* MnFe2Ni4Ga [Amm2]: r2SCAN meta-GGA (remark: doubtful: the cell and its end members may not have kept one structure) mixing energy relative to MnFe6Ga and MnNi6Ga in the P-6m2 structure -50.36 meV/atom